{"formula": "MgCrB4", "sg": "I-4m2", "xc": "r2SCAN meta-GGA", "ħω_p (intraband, unscreened) [eV]": 3.48, "lowest plasmon energy [eV]": 22.51, "fraction of incident sunlight absorbed by an opaque specimen [%]": 53, "luminous transmittance of a 10 nm thick film [%]": 34, "average interband ε₂ between 800 and 2500 nm": 20}
{"formula": "TaNiPt", "sg": "Ama2, No. 40", "xc": "r2SCAN meta-GGA", "ħω_p (intraband, unscreened) [eV]": 3.90, "unscreened plasma energy (minimum over polarisation directions) [eV]": 3.57, "lowest plasmon energy [eV]": 15.76, "fraction of incident sunlight absorbed by an opaque specimen [%]": 50, "luminous transmittance of a 10 nm thick film [%]": 17, "width of the energy range where the principal components of Re ε differ in sign [eV]": 0.00}
{"formula": "Ti2AlO", "sg": "P63/mmc, No. 194", "xc": "r2SCAN meta-GGA", "ħω_p (intraband, unscreened) [eV]": 2.91, "unscreened plasma energy (minimum over polarisation directions) [eV]": 2.34, "lowest plasmon energy [eV]": 15.83, "fraction of incident sunlight absorbed by an opaque specimen [%]": 46, "luminous transmittance of a 10 nm thick film [%]": 19, "width of the energy range where the principal components of Re ε differ in sign [eV]": 0.00}
{"formula": "Mg2Pd6BAs", "sg": "P-1, No. 2", "xc": "r2SCAN meta-GGA", "ħω_p (intraband, unscreened) [eV]": 3.90, "unscreened plasma energy (minimum over polarisation directions) [eV]": 3.17, "localised surface plasmon Q factor (−ε1/ε2) for 633 nm light": 0.15, "fraction of incident sunlight absorbed by an opaque specimen [%]": 42, "luminous transmittance of a 10 nm thick film [%]": 26, "width of the energy range where the principal components of Re ε differ in sign [eV]": 0.00}
{"formula": "Sr2Ag2In", "sg": "P4/mbm", "xc": "r2SCAN meta-GGA", "ħω_p (intraband, unscreened) [eV]": 4.24, "unscreened plasma energy (minimum over polarisation directions) [eV]": 4.15, "lowest plasmon energy [eV]": 9.37, "localised surface plasmon Q factor (−ε1/ε2) for 633 nm light": 0.60, "fraction of incident sunlight absorbed by an opaque specimen [%]": 34, "luminous transmittance of a 10 nm thick film [%]": 40}
{"formula": "In2Se", "sg": "Cmcm", "xc": "r2SCAN+rVV10", "ħω_p (intraband, unscreened) [eV]": 3.86, "unscreened plasma energy (minimum over polarisation directions) [eV]": 2.98, "lowest plasmon energy [eV]": 13.06, "fraction of incident sunlight absorbed by an opaque specimen [%]": 45, "luminous transmittance of a 10 nm thick film [%]": 20, "width of the energy range where the principal components of Re ε differ in sign [eV]": 0.00}
{"formula": "RhPdIn2", "sg": "P4/mmm, No. 123", "xc": "r2SCAN meta-GGA", "ħω_p (intraband, unscreened) [eV]": 5.99, "unscreened plasma energy (minimum over polarisation directions) [eV]": 5.41, "lowest plasmon energy [eV]": 11.82, "localised surface plasmon Q factor (−ε1/ε2) for 633 nm light": 0.22, "fraction of incident sunlight absorbed by an opaque specimen [%]": 40, "luminous transmittance of a 10 nm thick film [%]": 43}
{"formula": "PdP4", "sg": "P21/c, No. 14", "xc": "r2SCAN meta-GGA", "ħω_p (intraband, unscreened) [eV]": 3.84, "unscreened plasma energy (minimum over polarisation directions) [eV]": 3.08, "lowest plasmon energy [eV]": 19.81, "fraction of incident sunlight absorbed by an opaque specimen [%]": 54, "luminous transmittance of a 10 nm thick film [%]": 42, "width of the energy range where the principal components of Re ε differ in sign [eV]": 0.00}